Computed values

Cu (Fm-3m), Mo-F pair (Mo on Cu's site and F on Cu's site), 108-site supercell, 4.58 Å apart, on lattice sites 4.37 Å apart, sharing no host neighbours by RPBE on rescaled r2SCAN geometries (remark: the same calculation in r2SCAN missed its lab check on indium's pairs in Cu and Ag) -> E$_b$ (positive if bound) 0.070 eV
one Ni atom on free-standing monolayer 1H-MoS2 with one Mo vacancy by HSE06+rVV10 on r2SCAN+rVV10 geometries (remark: the same calculation in r2SCAN+rVV10 missed its lab check) -> binding energy at the most stable site, relative to the free atom (positive = bound) 7.20 eV, transition-state energy for penetration relative to the free atom -7.10 eV, energy change from an adatom on the pristine sheet to the most stable site -4.89 eV, relative energy of the pass-through transition state (zero: adatom on pristine sheet) -4.79 eV
one Co atom on a substrate-free 1T-ZrS$_2$ single layer with an isolated S vacancy in the upper atomic plane of S by RPBE on r2SCAN+rVV10 geometries (remark: the same calculation in r2SCAN+rVV10 missed its lab check) -> binding energy at the most stable site, relative to the free atom (positive = bound) 4.11 eV, transition-state energy for penetration relative to the free atom -1.67 eV, energy change from an adatom on the pristine sheet to the most stable site -0.75 eV, relative energy of the pass-through transition state (zero: adatom on pristine sheet) 1.69 eV
one Nb atom on unsupported monolayer 1H-MoS$_2$ with a 21.8° tilt boundary of pentagon-heptagon pairs, S-S bonded by RPBE on r2SCAN+rVV10 geometries (remark: the same calculation in r2SCAN+rVV10 missed its lab check) -> binding energy at the most stable site, relative to the free atom (positive = bound) 7.61 eV, energy change from an adatom on the pristine sheet to the most stable site -5.45 eV
one Ta atom on free-standing monolayer 1H-MoS2 with O in place of one S of the upper face by rev-vdW-DF2 on r2SCAN+rVV10 geometries (remark: the same calculation in r2SCAN+rVV10 missed its lab check; a lower state that displaces an atom of the sheet isn't counted) -> binding energy at the most stable site, relative to the free atom (positive = bound) 4.86 eV, energy change from an adatom on the pristine sheet to the most stable site -1.69 eV
one Na atom on an ideal, vacancy-free InSe ML membrane (freestanding) by RPBE on r2SCAN+rVV10 geometries (remark: the same calculation in r2SCAN+rVV10 missed its lab check; may not be converged) -> binding energy at the most stable site, relative to the free atom (positive = bound) 0.99 eV, transition-state energy for penetration relative to the free atom 1.44 eV
one Re atom on free-standing monolayer h-BN with a four-atom hole (one B and its three neighbours) by r2SCAN+rVV10 (remark: this method missed its lab check; a second code binds it more weakly) -> binding energy at the most stable site, relative to the free atom (positive = bound) 3.80 eV
single Sc atom on free-standing graphene with a one-ring six-atom hole by HSE06+rVV10 on r2SCAN+rVV10 geometries (remark: the same calculation in r2SCAN+rVV10 missed its lab check) -> binding energy at the most stable site, relative to the free atom (positive = bound) 8.88 eV, energy change from an adatom on the pristine sheet to the most stable site -7.68 eV
single Co atom on freestanding 1T-SnS$_2$ monolayer with two S vacancies at nearest sites on opposite faces by rev-vdW-DF2 on r2SCAN+rVV10 geometries (remark: the same calculation in r2SCAN+rVV10 missed its lab check) -> binding energy at the most stable site, relative to the free atom (positive = bound) 4.78 eV, transition-state energy for penetration relative to the free atom -2.99 eV, energy change from an adatom on the pristine sheet to the most stable site -0.30 eV, relative energy of the pass-through transition state (zero: adatom on pristine sheet) 1.49 eV
cubic Mo (Im$\bar{3}$m, cubic), interstitial H paired with interstitial N, separated by 3.03 Å, 1 host atom adjacent to both, 4 Mo around H, 6 Mo around N, 108-site supercell by RPBE on rescaled r2SCAN geometries (remark: not checked against measurements; the interaction reaches far, so further shells and periodic images may matter) -> E$_b$ (positive if bound) -0.086 eV
single Ni adatom on a free-standing h-BN monolayer containing a single N vacancy by rev-vdW-DF2 on r2SCAN+rVV10 geometries (remark: the same calculation in r2SCAN+rVV10 missed its lab check) -> binding energy at the most stable site, relative to the free atom (positive = bound) 5.02 eV, transition-state energy for penetration relative to the free atom -2.34 eV, energy change from an adatom on the pristine sheet to the most stable site -3.91 eV, relative energy of the pass-through transition state (zero: adatom on pristine sheet) -1.23 eV
single K adatom on free-standing pristine graphene by r2SCAN+rVV10 (remark: this method missed its lab check) -> binding energy at the most stable site, relative to the free atom (positive = bound) 1.46 eV, transition-state energy for penetration relative to the free atom 14.69 eV, lowest-energy-site energy with respect to bulk potassium -0.54 eV, formation energy of the pass-through transition state, referenced to bulk K 15.61 eV